Computed values

Calculations on SrHgNiF6 (space group P-31c) with r2SCAN+U yield a ⟨V_Bader⟩(Sr) of 17.8 Å³, a ⟨V_Bader⟩(Hg) of 18.9 Å³, a ⟨V_Bader⟩(Ni) of 8.7 Å³ and a ⟨V_Bader⟩(F) of 15.7 Å³. With r2SCAN, we obtain for AsBiCo (space group No. 14) a number of 3d electrons per cobalt atom in filled states of 8.0, a cobalt 3d band centre (filled states only, Fermi level at zero) of -1.86 eV, a number of 6s electrons per bismuth atom in filled states of 1.8, a bismuth 6s band centre (filled states only, Fermi level at zero) of -11.04 eV, a number of 6p electrons per bismuth atom in filled states of 3.1 and a bismuth 6p band centre (filled states only, Fermi level at zero) of -3.22 eV. With r2SCAN+rVV10, we obtain for ordered K1.5Na0.5PaTe3 (space group No. 12) an average net Bader charge per K atom of 0.79 e, an average net Bader charge per Na atom of 0.85 e, an average net Bader charge per Pa atom of 1.94 e and an average net Bader charge per Te atom of -1.19 e. With r2SCAN, we obtain for BiNbO4 (space group No. 88) a closest Nb–O contact distance of 1.87 angstrom and a closest Bi–O contact distance of 2.43 angstrom. Calculations on La2Ir4Ga3Sn (space group P-4m2) with r2SCAN yield an average net Bader charge per La atom of 1.67 e, an average net Bader charge per Ir atom of -1.30 e, an average net Bader charge per Ga atom of 0.43 e and an average net Bader charge per Sn atom of 0.56 e. With r2SCAN with spin–orbit coupling, we obtain for Sr2PbSe3 (space group Immm) a VB spin splitting of 0.00 meV, a spin-splitting coefficient αVB of 0.00 eV Å, a CB spin splitting of 0.00 meV and a conduction band spin splitting parameter αc of 0.00 eV Å. With r2SCAN+rVV10, we obtain for C7H6FNS (space group No. 2) a hole effective mass at 6° from the a axis of 0.95 m0 and a hole effective mass mh* at 6° from [010] of 2.1 m0. With r2SCAN shifted to the HSE06 gap with spin–orbit coupling, we obtain for Rb2Mg2BiAs (space group P4mm) a n(E ⊥ c) at 589 nm of 3.31 and an index of refraction for c-polarized light (589 nm) of 3.20.